Computed values

Crystal	Symmetry	System	Theory	Result
cubic Co3S4	Fd-3m, cubic	S-site P, 12.5% P	r²SCAN	unit-cell parameter a 9.249 Å; average distance from the impurity site to the 4 nearest atoms 2.214 Å; lattice volume change on a per-atom basis -0.146 %
rhombohedral ordered Sn0.375Ge0.625	R3, rhombohedral	Ge-site Si (next to 4 Ge), 1 in 20	rev-vdW-DF2	average DOS within approximately ±0.4 eV of the Fermi level 0.395 states/eV per atom